DFT results

formula, system, method, remark, quadrupole coupling C_Q of ⁷¹Ga [MHz], field-gradient asymmetry η
low-density non-crystalline InGaZnO4 (mass density 4.75 g/cm³), "Ga atom (neighbours O at 1.87, 1.87 and 1.90 Å; H at 1.58 Å; nearest metal Ga at 2.81 Å; 1.58 Å from the defect) at an O vacancy holding one H (charge -1; as H on metal; the missing O was bonded to 1 Ga and 2 Zn; nearest metals Ga at 1.8 Å, Zn at 2.3 Å, Zn at 2.7 Å, In at 3.1 Å and Ga at 3.8 Å)", HSE06 on r2SCAN geometries, "such values missed their lab check; a learned potential made the glass; metals trap two of the electrons, and in HSE06 such forms are almost never as stable as charge +1", 25.7, 0.50